First-principles data

Task: estimate the r²SCAN+rVV10 result for RbLiTe in P4/nmm.
Answer: E_form -1.25 eV/atom

Q: What does r2SCAN give for RbSrBr3 in Cmcm?
A: The E_form is -2.26 eV/atom.

Q: What does r2SCAN give for LaCu in Pnma?
A: The E_form is -0.16 eV/atom.

Task: estimate the r2SCAN result for stannite Ag2CdGeSe4.
Answer: E_form -0.36 eV/atom

Q: What does r2SCAN give for Mg2Co5B4 in Pbam?
A: The E_form is -0.19 eV/atom.

Q: What does r2SCAN give for ZrCo6Ge6 in P6/mmm, no. 191?
A: The E_form is -0.18 eV/atom.

Task: estimate the r2SCAN result for AlSb2Se2Cl4 in P-1, no. 2.
Answer: E_form -1.08 eV/atom

Q: What does OFR2 give for FePd5 in Cmmm, no. 65?
A: The E_form is -0.09 eV/atom.

Q: What does r2SCAN give for cubic double perovskite Sr2ZnMoO6 (spin-unpolarized)?
A: The E_form is -2.59 eV/atom.

Q: What does r2SCAN give for ordered ScSe0.25S0.75 in Cmmm, no. 65?
A: The E_form is -2.04 eV/atom.

Task: estimate the optB86b-vdW result for HfAg in P4/nmm, no. 129.
Answer: E_form -0.14 eV/atom

Task: estimate the r2SCAN result for Zr5Co in Cmcm, no. 63 (spin-unpolarized).
Answer: E_form -0.02 eV/atom

Q: What does r2SCAN give for BaMgSbF in P4/nmm, no. 129?
A: The E_form is -2.21 eV/atom.

Q: What does r2SCAN give for Th5AsS4 in Immm?
A: The E_form is -1.95 eV/atom.

Q: What does r2SCAN give for Fe7Ni5 in Cmmm, no. 65?
A: The E_form is -0.04 eV/atom.

Task: estimate the r2SCAN result for Mg4Pt2Ag in R-3m, no. 166.
Answer: E_form -0.64 eV/atom

Q: What does r²SCAN+rVV10 give for Ca5Sb3 in P6_3/mcm, no. 193?
A: The E_form is -1.19 eV/atom.

Task: estimate the r²SCAN+rVV10 result for lithium magnesium nitride in Pnma, no. 62.
Answer: E_form -0.81 eV/atom

Q: What does r²SCAN+U give for BiNiO(AsO4) in P-1, no. 2?
A: The E_form is -1.47 eV/atom.

Task: estimate the r²SCAN+rVV10 result for Hg2SiSe2S2 in C2, no. 5.
Answer: E_form -0.41 eV/atom

Task: estimate the r2SCAN result for Na2ZnO2 in P2_1/c, no. 14.
Answer: E_form -1.56 eV/atom
In the lab, Na2ZnO2 (phase not stated) shows a formation enthalpy of -188 kcal/mol (298 K).

Task: estimate the r2SCAN result for Fe2NiSi in F-43m, no. 216.
Answer: E_form -0.30 eV/atom

Task: estimate the r2SCAN result for BaLa2PtO5 in P4/mbm.
Answer: E_form -2.90 eV/atom

Q: What does r2SCAN give for ZrBe2 in P6/mmm, no. 191?
A: The E_form is -0.19 eV/atom.

Q: What does r2SCAN give for Ga2GeTe in I-42d, no. 122?
A: The E_form is -0.24 eV/atom.

Q: What does r2SCAN give for FeBi2 in I4/mcm?
A: The E_form is 0.36 eV/atom.

Task: estimate the HSE06 result for AlPSe4 in I222, no. 23.
Answer: E_form -0.50 eV/atom

Task: estimate the r²SCAN+U result for copper tetraborate in Cmcm, no. 63.
Answer: E_form -2.35 eV/atom

Task: estimate the r2SCAN result for ScZr9Al2 in P4/mmm, no. 123.
Answer: E_form -0.17 eV/atom

Q: What does r2SCAN give for Cd2Zn in Fm-3m, no. 225?
A: The E_form is 0.06 eV/atom.

Q: What does r2SCAN give for wollastonite (calcium metasilicate) in P-1, no. 2?
A: The E_form is -3.28 eV/atom.
In the lab, it shows a formation enthalpy of -378.6 kcal/mol (β (wollastonite), 298 K).

Task: estimate the HSE06 result for La6WO12 in R-3, no. 148.
Answer: E_form -3.33 eV/atom
In the lab, La6WO12 (phase not stated) shows a formation enthalpy of -6412 kJ/mol, or -3.4977 eV/atom.